With r²SCAN, we obtain for the Ca-Zn compound CaZn$_2$ in Imma a second-order elastic constant C$_{44}$ of 24.0 GPa.